| compound | space group | case | method | calculated band gap [eV] |
|---|---|---|---|---|
| PtCo3Al4 | Im-3m | - | HISS | 0.00 |
| Sc₃InGa₂Al₄Sb₁₀ | C2 | - | DFT (PBEsol) | 0.43 |
| ordered W₀.₅Mo₀.₅Ni | P4/mmm | - | HSE06 hybrid DFT | 0.00 |
| Li₂ZnBr₂I₂ | P1 | - | RS-DDH | 5.66 |
| SrMg₂Ta₂O₈ | R3m | - | PBEsol+U | 3.37 |
| Sr₂NiAuAl₄ | Amm2 | -3% biaxial strain in the (001) plane | HSE06 hybrid DFT | 0.00 |
| CuPdSn₆ | R3̄ | - | optB88-vdW | 0.00 |
| ZnInGeN3 | Cc | - | HSE06 hybrid DFT | 2.23 |
| LaAuAg | I4mm | - | HSE06 hybrid DFT | 0.00 |
| GaAlSe2 | I4/mcm | +1% biaxial strain in the (001) plane | HSE06 hybrid DFT | 0.63 |
| Pd2Pt2Al | I4/mmm | +2% uniaxial strain along [100] | DFT-LDA | 0.00 |
| Pd₅Ag | C2/m | -2% biaxial strain in the (001) plane | DFT (PBEsol) | 0.00 |
| orthorhombic SiS₂ | - | - | r2SCAN+D4 | 3.32 |
| C₁₂H₃₂N₂S₉ | C2 | - | HSE06+D3(BJ) | 3.17 |
| Nb₆CoRh | Pm3̄ | - | DFT-LDA | 0.00 |
| Mg2SbP3 | Cmc21 | - | r2SCAN meta-GGA | 1.14 |